Simulation summary

Calculations on an ordered monolayer of the alcohol C4H10O (R-OH → RO* + H*, R = butyl, H* on a surface anion) on bare rutile TiO<sub>2</sub>(110) with r2SCAN+rVV10 on rev-vdW-DF2 geometries (remark: not checked against measurements; sensitive to the slab's thickness; a small difference, which magnifies errors; at one density or more, protons moved, so the layer isn't quite the equation's product) yield an energy change per molecule added on taking the packing density from 2.61 to 3.49 per nm² (negative if energy is released) of -1.7 eV.